{"formula": "orthorhombic Ca₃GeO", "sg": "Pnma", "xc": "r2SCAN", "net moment [μB/atom]": 0.00}